HSE06 on r2SCAN geometries run on amorphous-phase InGaZnO4, O atom (bonded to 1 In, 2 Ga and 1 Zn; 2.77 Å from the defect) at an O vacancy holding one H (charge -1; as H on metal; the missing O was bonded to 1 In, 1 Ga and 1 Zn; nearest metals Zn at 2.0 Å, In at 2.1 Å, Ga at 2.2 Å, Ga at 2.6 Å and Ga at 2.9 Å) (remark: such values missed their lab check; a learned potential made the glass; it may ionize in a larger cell; metals trap two of the electrons, and in HSE06 such forms are almost never as stable as charge +1) finished: ¹⁷O QCC (C_Q) = -3.19 MHz